Formula; Symmetry; Case; Theory; Calculated band gap [eV]
B2 PdAl; -; uniaxially strained by -0.5% along [111]; HISS; 0.0
La2BiAs; #123; -; DFT-HSE06; 0.0
Nb12InAl3; Pmmm; -; DFT-r2SCAN; 0.0
SeO2 (selenious anhydride); #26; (100) plane strained biaxially by -1.5%; r2SCAN+D4; 4.1
Cs3VTe4; #217; -; HSE03; 1.5
C10H10Cl2CdN6O2; P-1; -; GW (G0W0@PBE); 5.2
Na2TlNbO4; #121; (110) plane strained biaxially by -1%; DD-RSH-CAM; 5.7
WTiSi2C4; #156; ordered P3m1 structure with 10% unlike-atom pairs; DFT-HSE06; 0.0